First-principles data

Ti2S in P-3m1 was studied in GGA-PBEsol, where its bulk resistivity at room temperature equals 45.8 μΩ-cm. Experiment gives Ti2S (Pnnm) a resistivity of 300 μΩ cm (293 K).
Within GGA-PBEsol, tetragonal Sc₄PtIr₃ in I4/mmm is found to have a bulk resistivity at room temperature of 7.1 μΩ-cm.
Within r²SCAN, Ca3AgMg2 in P4/mmm is found to have a bulk resistivity at room temperature of 12.3 μΩ-cm.
Within r²SCAN, tetragonal YAu₂Mg₂ in I4/mmm (in the YAu₂Al₂ lattice) is found to have a bulk resistivity at room temperature of 17.3 μΩ-cm.
Within GGA-PBEsol, rhombohedral SrCu in R3̄m is found to have a bulk resistivity at room temperature of 11.8 μΩ-cm.
rhombohedral TiW₂N₃ in R32 was studied in GGA-PBEsol, where its bulk resistivity at room temperature equals 21.5 μΩ-cm.
monoclinic VNbW₂C₂ in Pm (in the TaNbW₂C₂ lattice) was studied in r²SCAN, where its bulk resistivity at room temperature equals 17.1 μΩ-cm.
tetragonal Nb₂RuMo₂ in I4/mmm was studied in GGA-PBEsol, where its bulk resistivity at room temperature equals 31.7 μΩ-cm.
cubic Mo₃P in Pm3̄n (in the V₃P lattice) was studied in r²SCAN, where its bulk resistivity at room temperature equals 10.4 μΩ-cm.
cubic HfAuZnIn in F4̄3m was studied in GGA-PBEsol (remark: doubtful: two programs disagree under PBEsol), where its bulk resistivity at room temperature equals 50.6 μΩ-cm.
Within GGA-PBEsol, rhombohedral CaSr₄ in R3̄m (remark: doubtful) is found to have a bulk resistivity at room temperature of 37.6 μΩ-cm.
Within GGA-PBEsol, orthorhombic Ti₂NbCN₂ in Imm2 is found to have a bulk resistivity at room temperature of 17.2 μΩ-cm.
cubic LuNi₄Al in F4̄3m was studied in GGA-PBEsol, where its bulk resistivity at room temperature equals 28.1 μΩ-cm.
Within GGA-PBEsol, tetragonal Pd₅AgS in P4/mmm (in the Pd₅AgSe lattice) is found to have a bulk resistivity at room temperature of 20.2 μΩ-cm.
cubic TaNbAl₄ in F4̄3m was studied in r²SCAN, where its bulk resistivity at room temperature equals 26.2 μΩ-cm.
Within GGA-PBEsol, trigonal SrLa₃Al₈ in P3m1 is found to have a bulk resistivity at room temperature of 66.1 μΩ-cm.